{"formula": "Pd2B", "sg": "I4/mcm", "case": "(101) surface", "xc": "PBE", "remark": "perhaps lowered by a distortion", "surface energy [J/m2]": 1.17}
{"formula": "FeB-type YCu", "xc": "r2SCAN", "density [g/cm³]": 5.88, "energy above competing phases [meV/atom]": -39, "cohesive energy [eV/atom]": 4.26, "states at Fermi level [per eV per atom]": 0.61}
{"formula": "Si: the Si(001) surface with 1 Ge and 2 Si added, structure fad37c", "xc": "PBEsol", "energy from the start [eV]": 0.51}
{"formula": "ZnO", "sg": "R3m, rhombohedral", "xc": "HSE06", "calculated band gap [eV]": 2.46, "experiment": "ZnO (phase not stated): band gap 3.35 eV (bulk literature value)"}